Computed values

When Eu6TeO12 (R-3) is calculated with r2SCAN, the electron effective mass mn* (density of states) is 6.8 m_e, the Nc at 300 K is 4.4e+20 cm⁻³, the energy of the next same-spin conduction band above the lowest conduction band is 0.01 eV, the energy separation to the opposite-spin conduction band minimum is 2.51 eV, the mh is 6.4 m_e and the density-of-states mass md* for holes is 6.0 m_e. When Li3NpSe4 (P2/c) is calculated with r2SCAN, the heat of formation is -1.38 eV per atom. We ran r2SCAN+U on Sr3TiNb2O9 (P-3m1) and found that its Ti 3d electron count per atom (filled states) is 2.1, its normalized first moment of the occupied Ti 3d projected density of states about EF is -5.13 eV, its Nb 4d electron count per atom (filled states) is 2.9, its normalized first moment of the occupied Nb 4d projected density of states about EF is -6.03 eV, its O 2p electron count per atom (filled states) is 5.0 and its normalized first moment of the occupied O 2p projected density of states about EF is -5.82 eV. We ran r2SCAN+SOC on InSiTe3 (C2/m) and found that its VB spin splitting is 0.00 meV, its valence-band spin-splitting coefficient α is 0.00 eV Å, its conduction-band spin splitting Δc is 0.00 meV and its spin-splitting strength α in the conduction band is 0.00 eV Å. We ran r2SCAN on Sr3BiO6 (R-3) and found that its atomic volume is 16.5 Å3/atom. We ran r2SCAN on Sc3Ru2PdSn3 (P-62m) and found that its electronic density of states at the Fermi level N(EF) is 0.73 per eV per atom. When Ba2HfRuO6 (Fm-3m) is calculated with r2SCAN, the ratio of bulk modulus to shear modulus is 1.90, the longitudinal wave velocity is 6.15 km/s, the transverse wave speed cT is 3.42 km/s, the Debye sound velocity vD is 3.81 km/s, the Debye characteristic temperature is 474 K and the minimum lattice thermal conductivity κ_min is 1.3 W/m-K. We ran HSE06 on C9H15NO7 (P21) and found that its calculated Eg^dir is 4.74 eV and its calculated fundamental gap including spin–orbit effects is 4.73 eV.